{"formula": "Co4LaLu3Si4", "sg": "I4mm", "xc": "rev-vdW-DF2", "remark": "doubtful: it includes the strain energy of another functional's geometry", "energy of mixing from LaCoSi and LuCoSi in the P4/nmm structure [meV/atom]": 31.49}